Calculated properties

crystal & space group & theory & result \\
\hline
AcSnRuO6 & P-31c & DFT-r2SCAN & hole effective mass in the ab plane 3.4 m₀; effective hole mass along the crystallographic c axis 3.3 m₀ \\
CsRb$_2$VSe$_4$ & I-42m & r2SCAN+rVV10 & Se-site V$_{zz}$ 4.95 ×10²¹ V/m²; asymmetry parameter of the electric field gradient at Se 0.09 \\
Y$_2$NiTiO$_6$ & R3 & r2SCAN+U & volume 11.6 Å^3/atom \\
BaPd$_3$Ge & Imma & DFT-r2SCAN & maximum ρλ over the transport axes 23.9 ×10⁻¹⁶ Ω m² \\
RaHg4F12 & Im-3m & DFT-r2SCAN & electronic density of states at the Fermi level N(E$_F$) 0.28 per eV per atom \\
Cs2PtTe2 & Immm & r2SCAN+rVV10 & a-axis electron effective mass 0.40 m₀; b-axis electron effective mass 0.65 m₀; m$_e$* along c 3.5 m₀ \\
Y6CmO12 & R-3 & DFT-r2SCAN & hole effective mass in the ab plane 3.6 m₀; effective hole mass along the crystallographic c axis 16 m₀ \\
Mg$_3$Ru$_2$ & P4$_1$32 & DFT-r2SCAN & shortest Ru–Ru bond length 2.54 Å; Mg–Ru nearest-neighbor distance 2.80 Å \\